DFT results

formula & symmetry & system & theory & remark & substitution energy E$_{sub}$ [eV] \\
\hline
Y6Pt13Ga4 & Im-3m & Au substituting for Pt (next to 6 Y), 1 in 26 & DFT-PBEsol & - & 0.9 \\
TiCoCu & P4/nmm & Pd substituting for Cu, 1 in 8 & DFT-PBEsol & - & -0.7 \\
Sc6AlSn & P4/mmm & Sb substituting for Sn, 1 in 4 & r2SCAN+SOC & doubtful: it includes the strain energy of another functional's geometry & -0.3 \\
ZrCo$_{2}$Si$_{2}$ & I4/mmm, no. 139 & Zn substitutional on Zr, substitution level 1/5 & AM05 & doubtful: it includes the strain energy of another functional's geometry & 3.8 \\
La5CoSn & P4/mmm & Ni substituting for Co, 1 in 4 & PET-OMat-S (machine-learned potential) & - & -0.3 \\
Ni$_{3}$YSi$_{3}$ & I4/mmm, no. 139 & Cu substitutional on Ni (5-fold site), substitution level 1/12 & DFT (r2SCAN) & - & 1.0 \\
β-ZrSi & Cmcm & Co substituting for Si, 1 in 12 & r2SCAN+rVV10 & - & 1.4 \\
PtMnSe$_{4}$ & C2/m, no. 12 & Cr substitutional on Mn, substitution level 1/6 & DFT (LDA) & not the ground state; doubtful: it includes the strain energy of another functional's geometry & -0.2 \\
ZnNi$_{2}$PdSc$_{4}$ & R-3m, no. 166 & Ti substitutional on Sc (next to 4 Ni, 1 Pd and 3 Zn), substitution level 1/16 & DFT-PBEsol & - & 0.4 \\
AlCl3 & - & Zn substituting for Al in a sheet, 1 in 8 & DFT (r2SCAN) & - & 4.1 \\
AgInTe2 & Pna21 & Pb substituting for In, 1 in 8 & TM & doubtful: it includes the strain energy of another functional's geometry & 1.0 \\
Zn$_{4}$Cu$_{4}$Au & I4/mmm, no. 139 & Hg substitutional on Zn, substitution level 1/12 & SevenNet-0 (machine-learned potential) & - & 0.8 \\
PtSSe & - & Te substituting for Se (site 2 of 3) in a sheet, 1 in 9 & SevenNet-0 (machine-learned potential) & - & -0.1 \\
TaP (tantalum phosphide) & I4$_{1}$md, no. 109 & Te substitutional on P, substitution level 1/18 & hybrid DFT (HSE06) & doubtful: it includes the strain energy of another functional's geometry & 3.0 \\
Cu$_{3}$Pt & Pm-3m, no. 221 & Ca substitutional on Pt, substitution level 1/8 & DFT-PBEsol & - & 1.2 \\
Co$_{3}$RuSc$_{4}$ & P4/mmm, no. 123 & Ta substitutional on Sc (next to 8 Co), substitution level 1/16 & DFT (r2SCAN) & doubtful & -1.6 \\